First-principles data

lithium zinc nitride (LiZnN), (110) surface slab, approximately 10 Å thick | HSE06@PBE | E_vac − E_VBM 4.7 eV
hexagonal Hf1 S1 Te1 (space group No. 186), two-dimensional structure, 3 layers thick | DFT (r2SCAN) (remark: doubtful) | E_vac − E_VBM 5.5 eV
trigonal Cl1 P1 Zr1 (space group No. 156), ε_biaxial = +0.8%, strain plane (0001) | PBE+D3(BJ) | cell parameter a 3.691 angstrom | unit cell dimension c 5.900 angstrom
tetragonal Be2 Ca1 Ge2(100) slab (space group No. 129), 6.0-Å-thick slab | r2SCAN+D3(BJ) | density of states N(E) averaged over approximately EF ± 0.2 eV 0.380 states/eV per atom
tetragonal Hf1 O6 Pb2 Ti1 (space group No. 87) | DFT (r2SCAN) | highest Γ-point phonon frequency of the simulation cell 807.5 1/cm
Mg2GaAl3O8 (space group P1) | hybrid DFT (HSE06) | calculated largest energy gap near the Fermi level 5.260 eV | calculated occupied-unoccupied gap 5.260 eV
monoclinic tungsten diarsenide (WAs₂) (space group No. 12), neutral arsenic-site vacancy (VAs) (8-fold site), 36-atom supercell, As-rich conditions | AM05 (remark: doubtful: it includes the strain energy of another functional's geometry) | defect formation energy 2.6 eV
B2 RuAl (space group Pm-3m), (110) surface, 12.6 Å film | DFT (LDA) (remark: doubtful: it includes the strain energy of another functional's geometry) | E_surf 2.7 J/m^2
BaSrTiHfO6 (space group I-4), (100) surface, 8.5 Å film | DFT (PBEsol) | avg. NN distance rNN 2.051 angstrom | slab thickness d between the centres of the outermost atoms 7.772 angstrom | minimum interatomic distance 1.757 angstrom
Na5Li3O4 (space group P-43m) | DFT (PBEsol) | highest Γ-point phonon frequency of the simulation cell 439.9 1/cm
HfN (space group P63/mmc), (10-10) surface, 5.4 Å film | DFT (r2SCAN) | E_surf 2.1 J/m^2
rhombohedral ordered Hf₀.₂Zr₀.₈N (space group No. 166), tin substitutional on zirconium (SnZr) (site 1 of 2), doped with 8.33% tin | DFT (LDA) | density of states N(E) averaged over approximately EF ± 0.4 eV 0.301 states/eV per atom